At the HSE06 hybrid DFT level, rhenium incorporated on the aluminum sublattice (ReAl) (site 3 of 3) in Al4CO4 (space group Cmc2_1, orthorhombic) (1 of 16 replaced) shows a lattice constant a of 5.765 Å, a lattice constant b of 8.598 Å, a lattice constant c of 9.145 Å, a mean distance from the doped site to its 4 nearest neighbours of 2.020 Å and a change in volume per atom of 1.631 %.
At the HSE06 hybrid DFT level, ruthenium incorporated on the strontium sublattice (RuSr) (17-fold site) in beta-Sr2SiO4 (1 of 8 replaced) shows a lattice constant a of 5.644 Å, a lattice constant b of 7.128 Å, a lattice constant c of 10.96 Å, a mean distance from the doped site to its nearest neighbour of 2.120 Å and a change in volume per atom of -1.009 %.
At the r2SCAN meta-GGA level, Mg2YBiO6 (space group R3, rhombohedral) shows a lattice constant a of 5.406 Å and a lattice constant c of 14.45 Å.
According to r2SCAN+D3(BJ), Ru substituting for Bi (next to 3 S) in Bi3Te2S (space group P-3m1) (1 in 18) has a lattice constant a of 4.328 Å, a lattice constant c of 22.92 Å, a mean distance from the doped site to its 3 nearest neighbours of 2.348 Å and a change in volume per atom of -3.465 %.
According to r2SCAN meta-GGA, Ta substituting for Ti in Pb2ZrTiO6 (space group R3m) (1 in 4) has a lattice constant a of 5.756 Å, a lattice constant c of 14.28 Å, a mean distance from the doped site to its 6 nearest neighbours of 1.991 Å and a change in volume per atom of 0.952 %.
According to r2SCAN meta-GGA, germanium incorporated on the carbon sublattice (GeC) in BeCN2 (space group I-4m2, tetragonal) (1 of 9 replaced) has a lattice constant a of 2.991 Å, a lattice constant c of 8.749 Å, a mean distance from the doped site to its 2 nearest neighbours of 1.644 Å and a change in volume per atom of 3.544 %.
At the r2SCAN meta-GGA level, copper incorporated on the gold sublattice (CuAu) in Mg2RhAu (space group P4/mmm, tetragonal) (1 of 8 replaced) shows a lattice constant a of 3.228 Å, a lattice constant c of 6.065 Å, a mean distance from the doped site to its 14 nearest neighbours of 2.931 Å and a change in volume per atom of -0.763 %.
At the DFT (PBEsol) level, W substituting for Nb in TiTaNb2Co8 (space group P-4m2) (1 in 4) shows a lattice constant a of 4.673 Å, a lattice constant c of 6.612 Å, a mean distance from the doped site to its 16 nearest neighbours of 2.751 Å and a change in volume per atom of -0.622 %.
At the r2SCAN meta-GGA level, Y3Au2Ag (space group P4/mmm, tetragonal) shows a lattice constant a of 3.600 Å and a lattice constant c of 10.78 Å.
According to r2SCAN meta-GGA, zinc incorporated on the indium sublattice (ZnIn) in Pd2InO4 (space group C2/c, monoclinic) (1 of 4 replaced) has a lattice constant a of 7.893 Å, a lattice constant b of 10.11 Å, a lattice constant c of 5.581 Å, a mean distance from the doped site to its 8 nearest neighbours of 2.308 Å and a change in volume per atom of -0.714 %.
According to r2SCAN meta-GGA, bromine incorporated on the sulfur sublattice (BrS) in Cu2CdSiS2Se2 (space group C2, monoclinic) (1 of 8 replaced) has a lattice constant a of 11.93 Å, a lattice constant b of 5.677 Å, a lattice constant c of 5.662 Å, a mean distance from the doped site to its 4 nearest neighbours of 2.987 Å and a change in volume per atom of 3.171 %.
At the r2SCAN meta-GGA level, zinc incorporated on the aluminum sublattice (ZnAl) in ordered In0.25Ga0.25Al0.5P (space group I-42m, tetragonal) (1 of 16 replaced) shows a lattice constant a of 5.579 Å, a lattice constant c of 11.11 Å, a mean distance from the doped site to its 4 nearest neighbours of 2.376 Å and a change in volume per atom of -0.074 %.